[RPBE//r2SCAN+rVV10] F/Si(100)-(2×1) with F-Si-Si-F dimers, etch step (*Si)2(*SiF)SiF + HF(g) → (*Si)2SiF2 + *SiHF (HF breaking the Si-Si dimer bond; biaxially strained by +2%), computational cell spanning 1.23 nm² in the surface plane (remark: not checked against measurements): initial-state adsorption energy E_ad (negative for binding) = 0.06 eV, E_rxn (product minus isolated reactants) = -1.05 eV
[HSE06-D3(BJ)//r2SCAN+rVV10 with a ωB97M-V cluster correction] low-quartz SiO2 (0001) surface covered with geminal silanols at 9.7 OH groups per nm², etch step (*O)2Si(OH)2 + H2O(g) → (*O)Si(OH)3 + *OH (H2O breaking the Si-O back bond, with a neighbouring group of the surface as the proton's relay), computational cell spanning 1.44 nm² in the surface plane (remark: not checked against measurements): initial-state adsorption energy E_ad (negative for binding) = -0.48 eV, E_rxn (product minus isolated reactants) = 0.93 eV